We ran r2SCAN on r2SCAN+rVV10 geometries on an N atom (in C6H18N3Zr; bonded to 2 C and Zr; one of 2 alike) of the adsorbed product of the step O-H* + Zr(NMe2)4 → O-Zr(NMe2)3* + HNMe2 on hydroxylated monoclinic (1̄11) HfO₂ with surface densities of 2.3 × 10¹⁴ cm⁻² terminal OH, 2.3 × 10¹⁴ cm⁻² bridging OH and 2.3 × 10¹⁴ cm⁻² H₂O (θ = 0.76 nm⁻²) (remark: the product may have lower forms) and found that its Bader effective charge of nitrogen in the ground state is -1.29 e, its Bader atomic charge q(N) in the core-hole final state, hole charge counted is -1.21 e, its Bader electron gain ΔN of the adsorbate in response to core ionization (overestimates the transferred charge) is 0.17 and its initial-state N 1s CLS range over like atoms (max − min) is 0.33 eV.

We ran r2SCAN on r2SCAN+rVV10 geometries on a surface N atom (bonded to 5 Ti, and to Ti of the adsorbate; level with the adsorbate-free surface's top heavy atom) beside the adsorbed product of the step Ti(OiPr)4 → Ti(OiPr)3* + OiPr* on bare TiN (100) substrate (θ = 0.86 nm⁻²) (remark: not fully relaxed in its magnetic state; the product may have lower forms; the hole is probably overscreened in this small cell) and found that its Bader atomic charge q(N) in the core-hole final state, hole charge counted is -1.51 e.

We ran r2SCAN on r2SCAN+rVV10 geometries on an N atom (bonded to 2 C and Zr) of intact adsorbed ZrCp(NMe2)3 on clean W(110) (θ = 0.88 nm⁻²) (remark: partly dissociated, with a bond stretched by over 18%; the hole is probably overscreened in this small cell; a charge-transfer final state, so the main line may lie higher) and found that its Bader atomic charge q(N) in the core-hole final state, hole charge counted is -1.19 e and its Bader electron gain ΔN of the adsorbate in response to core ionization (overestimates the transferred charge) is 0.81.

We ran r²SCAN on the B(Si)–Hf(Si) complex in beta-silicon nitride (charge state -1) and found that its Bader charge of one N atom 3.2 Å from the defect center is -2.15 e, its avg. Bader charge (2 Si sites, 3.4 Å from defect center) is 3.09 e, its Bader charge of one N atom 3.6 Å from the defect center is -2.32 e and its avg. Bader charge (2 Si sites, 4.2 Å from defect center) is 3.08 e.